First-principles data

Mobile electrons in rhombohedral Li3VO4·6H2O in R3 was studied in r2SCAN+SOC (remark: The electrons are so heavy that they may hop rather than move in bands, which the calculation assumes), where its Seebeck coefficient (1e+18 cm⁻³ doping, 300 K) equals -800 μV K⁻¹, its Seebeck coefficient (1e+19 cm⁻³ doping, 300 K) equals -601 μV K⁻¹, its Seebeck coefficient (1e+20 cm⁻³ doping, 300 K) equals -403 μV K⁻¹ and its Seebeck coefficient (1e+21 cm⁻³ doping, 300 K) equals -204 μV K⁻¹.
Within r2SCAN+SOC, mobile electrons in rhombohedral Cr2 K2 O8 Sr1 in R-3m is found to have a Seebeck coefficient (1e+18 cm⁻³ doping, 300 K) of -739 μV K⁻¹, a Seebeck coefficient (1e+19 cm⁻³ doping, 300 K) of -541 μV K⁻¹, a Seebeck coefficient (1e+20 cm⁻³ doping, 300 K) of -344 μV K⁻¹ and a Seebeck coefficient (1e+21 cm⁻³ doping, 300 K) of -155 μV K⁻¹.